First-principles data

rev-vdW-DF2 gives the band of the antisymmetric deformation of CH3 bonded to Al (8 modes per cell) at the reacting site after the step O-SiMe3* + Al2Me6 → O-Al2Me5* + SiMe4 (earlier: SiMe3(NMe2) binds at O-H and loses NMe2 as HNMe2) on (101)-oriented alpha-cristobalite SiO2 with 4.9 Q3 Si-OH surface sites per nm² (1.6 nm² surface cell) (remark: not checked against measurements; the product may have lower forms) an infrared band strength per cell for out-of-plane polarisation of 6.8 km/mol.